{"formula": "rhombohedral TaTiNbW4Cr", "sg": "R-3m, #166", "case": "R-3m order with 0% unlike pairs", "xc": "DFT (PBEsol)", "formation energy from the elements [eV per atom]": 0.01}